crystal, symmetry, system, functional, result
Heusler AlTaCo₂(111) surface, -, "outermost layer half a plane of Al, subsurface Co", r2SCAN meta-GGA, μ_loc (topmost Co atoms) 1.20 μB
Pd₈Co(100) surface, I4/mmm, "outermost layer 3 Pd, subsurface CoPd₂", r2SCAN meta-GGA, μ_loc (topmost Pd atoms) 0.35 μB; μ_loc (topmost Co atoms) 2.41 μB